Calculated properties

Within DFT-HSE06, TiRu2Pt2Al3(110) in No. 99 (6.5 Å thick layer) (remark: doubtful: it includes the strain energy of another functional's geometry) is found to have a surface energy of 1.93 J/m².

Within DFT-r2SCAN, In3Ga4Ge2(10-10) in No. 189 (6.3 Å thick layer) is found to have a surface energy of 0.41 J/m².

Within DFT-PBEsol, Cs3BAs2(110) in No. 15 (20.2 Å thick layer) is found to have a surface energy of 0.18 J/m².

Within vdW-DF-cx, CuBiO3(100) in No. 62 (13.2 Å thick layer) (remark: doubtful: it includes the strain energy of another functional's geometry) is found to have a surface energy of 0.78 J/m².

Ti2Rh6B(111) in No. 225 (13.5 Å thick layer) was studied in DFT-PBEsol, where its surface energy equals 2.60 J/m².

Within DFT (LDA), Pd3Se2(0001) in No. 155 (13.0 Å thick layer) (remark: doubtful: it includes the strain energy of another functional's geometry) is found to have a surface energy of 1.30 J/m².

The (110) surface of MnFe2PtNi2 in P4mm (7.4 Å film) was studied in PET-OMat-S (machine-learned potential) (remark: not the ground state), where its surface energy equals 2.04 J/m².

Within MACE-MPA-0 (machine-learned potential), IrAl2(001) in No. 63 (7.1 Å thick layer) is found to have a surface energy of 1.40 J/m².

The (110) surface of AgBiSF2 in Cmcm (11.0 Å film) was studied in vdW-DF-cx (remark: doubtful: it includes the strain energy of another functional's geometry), where its surface energy equals 0.41 J/m².

A (10-10) slab of PtB (platinum monoboride) in No. 164 (13.3 Å thick layer) was studied in DFT-PBEsol, where its surface energy equals 1.78 J/m².

Within DFT-PBEsol, the (001) surface of Ca5Pt2 in C2/c (11.2 Å film) is found to have a surface energy of 0.81 J/m².

Within DFT-HSE06, BaCa(101) in No. 129 (8.3 Å thick layer) (remark: doubtful: it includes the strain energy of another functional's geometry) is found to have a surface energy of 0.42 J/m².

Within HSE03, ZrCd3(111) in No. 221 (12.5 Å thick layer) (remark: doubtful: it includes the strain energy of another functional's geometry) is found to have a surface energy of 1.13 J/m².

Within DFT-r2SCAN, the (100) surface of Ta2AlO6 in P42/mnm (4.6 Å film) is found to have a surface energy of 1.37 J/m².

Within DFT-r2SCAN, HfMoN2(11-20) in No. 187 (7.3 Å thick layer) is found to have a surface energy of 2.37 J/m².

body-centered cubic vanadium(10-10) (11.1 Å thick layer) was studied in rev-vdW-DF2 (remark: doubtful: it includes the strain energy of another functional's geometry), where its surface energy equals 2.90 J/m². Experimentally, V (bcc, Im-3m) has a mean surface energy of 2.5 J/m².